clean rutile SnO$_2$ (110) surface, ordered monolayer of the sulfonic acid C6H6O3S (R-SO3H → RSO3* + H*, R = phenyl, H* on a surface anion), grafting density 2.33 molecules/nm², 1 per simulation cell; rev-vdW-DF2 (remark: not checked against measurements; sensitive to the slab's thickness); average reaction energy per adsorbate (uncoated surface and gas as reference, negative = favourable) -3.16 eV; SAM formation energy per area vs the unfunctionalized surface and gas-phase precursor (favorable when negative) -7.4 eV/nm²